First-principles data

formula; symmetry; system; functional; remark; result
NiAg5In4; C2/m, monoclinic; +1.2% biaxial strain in the (001) plane; PBEsol; doubtful; E(ε) − E(0) 1.892 meV per atom
stannous oxalate; C2/c, monoclinic; -1.5% biaxial strain in the (001) plane; r²SCAN+rVV10; -; "E(ε) − E(0) 1.410 meV per atom; mean biaxial stress (tension positive) -0.813 GPa"
Sc4GeTe3; Pm-3m, cubic; +2% biaxial strain in the (001) plane; PET-MAD-S 1.6 (machine-learned potential); -; "E(ε) − E(0) 10.32 meV per atom; mean biaxial stress (tension positive) 3.201 GPa"
RuCo4Al5; Cmmm; -1.6% biaxial strain in the (001) plane; MACE-MPA-0 (machine-learned potential); -; "E(ε) − E(0) 6.393 meV per atom; mean biaxial stress (tension positive) -5.340 GPa"
La2CuAu3Sn4; P-4m2, tetragonal; -0.8% biaxial strain in the (110) plane; MACE-MPA-0 (machine-learned potential); -; "E(ε) − E(0) 0.970 meV per atom; mean biaxial stress (tension positive) -0.796 GPa"
Fe4Co4N; I4/mmm, tetragonal; +1.2% shear strain between [110] and [001]; MACE-MPA-0 (machine-learned potential); -; "E(ε) − E(0) 0.637 meV per atom; shear stress σs 1.552 GPa"
NaSr2Fe2N3; C2/c; -4.5% uniaxial strain along [100], other dimensions held; PET-OMat-S (machine-learned potential); -; "E(ε) − E(0) 9.129 meV per atom; uniaxial tensile stress (negative in compression) -4.210 GPa"
PtCu5Al4; P3m1, trigonal; -3.6% biaxial strain in the (0001) plane; r2SCAN; -; "E(ε) − E(0) 34.52 meV per atom; mean biaxial stress (tension positive) -12.39 GPa"
beta-PbO2; P42/mnm; +0.5% biaxial strain in the (110) plane; r2SCAN; -; "E(ε) − E(0) 0.680 meV per atom; mean biaxial stress (tension positive) 1.854 GPa"
Sc4RuCo; P4/mmm; +1.5% biaxial strain in the (001) plane; SevenNet-0 (machine-learned potential); -; "E(ε) − E(0) 2.995 meV per atom; mean biaxial stress (tension positive) 1.637 GPa"
Pt2Si3; P6_3/mmc, hexagonal; +0.5% uniaxial strain along [11-20]; PET-OMat-S (machine-learned potential); -; "E(ε) − E(0) 0.151 meV per atom; uniaxial tensile stress (negative in compression) 0.564 GPa"
Hf2FeCo6; C2/m, monoclinic; +3% biaxial strain in the (010) plane, other dimensions held; PET-OMat-S (machine-learned potential); -; "E(ε) − E(0) 24.47 meV per atom; mean biaxial stress (tension positive) 9.643 GPa"
Ni3HgAlGa; Pmmm, orthorhombic; +1% biaxial strain in the (001) plane, other dimensions held; MACE-MPA-0 (machine-learned potential); -; "E(ε) − E(0) 2.320 meV per atom; mean biaxial stress (tension positive) 2.687 GPa"
Co3Pt2Cu; C2/m; -2.25% biaxial strain in the (001) plane; MACE-MPA-0 (machine-learned potential); -; "E(ε) − E(0) 13.53 meV per atom; mean biaxial stress (tension positive) -7.663 GPa"
36H-SiC; P3m1; +4.5% uniaxial strain along [0001]; PET-OMAD-S (machine-learned potential); -; "E(ε) − E(0) 31.25 meV per atom; uniaxial tensile stress (negative in compression) 20.91 GPa"
FrAgSnCl2F4; C2, monoclinic; +0.8% biaxial strain in the (001) plane; PET-MAD-S 1.6 (machine-learned potential); -; "E(ε) − E(0) 0.306 meV per atom; mean biaxial stress (tension positive) 0.235 GPa"
Ca2Ti2SnO8; C2/m; -1.5% uniaxial strain along [001]; rigid-ion Morse (force field); -; "E(ε) − E(0) 1.937 meV per atom; uniaxial tensile stress (negative in compression) -3.136 GPa"
RhC6N6H3; P-31m, trigonal; -2.4% biaxial strain in the (0001) plane; PET-OMat-S (machine-learned potential); -; "E(ε) − E(0) 1.126 meV per atom; mean biaxial stress (tension positive) -0.505 GPa"
Y2WMoSi2C; Cm, monoclinic; +2% uniaxial strain along [001]; PET-OMAD-S (machine-learned potential); -; "E(ε) − E(0) 2.452 meV per atom; uniaxial tensile stress (negative in compression) 2.179 GPa"
MgZnCo4S8; F-43m; -3% biaxial strain in the (111) plane; CHGNet 0.3.0 (machine-learned potential); -; "E(ε) − E(0) 10.05 meV per atom; mean biaxial stress (tension positive) -3.179 GPa"
antifluorite magnesium germanide; -; +2% biaxial strain in the (111) plane; optB88-vdW; -; "E(ε) − E(0) 6.448 meV per atom; mean biaxial stress (tension positive) 2.317 GPa"
ScInS2; P6_3/mmc, hexagonal; +1% biaxial strain in the (10-10) plane; PET-OMAD-S (machine-learned potential); -; "E(ε) − E(0) 1.464 meV per atom; mean biaxial stress (tension positive) 1.087 GPa"
β-cristobalite silicon dioxide; I-42d, tetragonal; +2.4% biaxial strain in the (100) plane; BKS (force field); doubtful; "E(ε) − E(0) 16.66 meV per atom; mean biaxial stress (tension positive) 6.562 GPa"
Ba2LaSbO6; R-3, rhombohedral; -1% biaxial strain in the (0001) plane; PBEsol; -; "E(ε) − E(0) 2.180 meV per atom; mean biaxial stress (tension positive) -2.036 GPa"